First-principles data

r2SCAN+rVV10 gives the etch step (*N)(*O)2SiF + HF(g) + HF(g) → (*N)(*O)SiF2 + *OH + HF(g) (HF breaking the Si-O back bond, with a second HF as the proton's relay) on amorphous Si2N2O with NH2, OH and NH surface densities of 1.7, 3.4 and 3.4 nm⁻², respectively (bond cleavage at the Si initially bound to F (1.59 Å), O (1.62 Å), O (1.62 Å) and N (1.70 Å), the broken bond being 1.62 Å long, 1.18 nm² cell) (remark: one patch of a glass that a learned potential made; one site of one small amorphous model; the surface is metastable, as it has a lower form) a calculated electronic band gap of the thin slab prior to the step, with surface states included of 4.48 eV and a calculated electronic gap of the thin slab model at the TS geometry, counting surface states of 4.56 eV.

HSE06-D3(BJ)//r2SCAN+rVV10 gives the etch step (*Ge)(*Si)(*SiH)Ge(OH) + H2O(g) → (*Ge)(*SiH)Ge(OH)2 + *SiH (H2O breaking the Ge-Si back bond) on H-terminated Si0.5Ge0.5(100)-(2×1) with one H per dimer atom (Ge bound before reaction to one O (1.81 Å), two Si (2.40 and 2.48 Å) and another Ge (2.45 Å), of which the 2.40 Å bond breaks, 1.22 nm² in-plane cell) (remark: its k-points omit Γ, so the gap may be too wide; one random arrangement of the alloy) a calculated electronic band gap of the thin slab prior to the step, with surface states included of 2.04 eV, a slab HOMO energy vs. vacuum before the reaction step of -5.27 eV, a lowest unoccupied level of the slab relative to the vacuum level before reaction of -3.23 eV, a calculated electronic gap of the thin slab model at the TS geometry, counting surface states of 1.85 eV and a calculated bandgap of the thin slab with surface states in the adsorbed-product configuration of 2.16 eV.

r2SCAN+rVV10 gives the etch step *Ga + *NH2 + HCl(g) → *Ga-Cl + NH3(g) (HCl turning NH2 into NH3; once the site has reacted with 1 HCl) on GaN(10-10), with one NH2 on each top Ga and one H on each top N (0.99 nm² cell) a calculated electronic band gap of the thin slab prior to the step, with surface states included of 2.57 eV.

HSE06-D3(BJ)//r2SCAN+rVV10 gives the etch step (*Si)(*SiH)SiF2 + F(g) → (*Si)SiF3 + *SiH• (F• breaking the Si-Si chain bond; once the site has reacted with 1 HF) on Si(110), with one H on each top Si atom (1.25 nm² cell) (remark: its k-points omit Γ, so the gap may be too wide) a calculated electronic band gap of the thin slab prior to the step, with surface states included of 2.49 eV, a slab HOMO energy vs. vacuum before the reaction step of -5.75 eV and a lowest unoccupied level of the slab relative to the vacuum level before reaction of -3.26 eV.